Crystal  Symmetry  Functional  Remark  Result
Cr$_{2}$SiO$_{4}$ (chromium(II) orthosilicate)  Fddd  r²SCAN+U+rVV10  -  largest atomic moment 2.98 μB; magnetisation 0.00 T; lead of parallel spins over the best other order -154 meV per magnetic atom
TaFe2As3  P63/mcm  r²SCAN+rVV10  -  largest atomic moment 2.66 μB; magnetisation 0.00 T; size of the spin polarisation at Fermi level 0.00 %; lead of parallel spins over the best other order -110 meV per magnetic atom
Dy1 Hf1 Yb1  P$\bar{3}$  r²SCAN  4f moments left out; the magnetic order is undecided  largest atomic moment 0.24 μB; magnetisation 0.00 T; size of the spin polarisation at Fermi level 0.00 %; lead of parallel spins over the best other order 0.0 meV per magnetic atom
As2 Cu2 Mn1 O8 Zn1  C2/m  r²SCAN+U  -  largest atomic moment 4.23 μB; magnetisation 0.00 T; lead of parallel spins over the best other order -2.5 meV per magnetic atom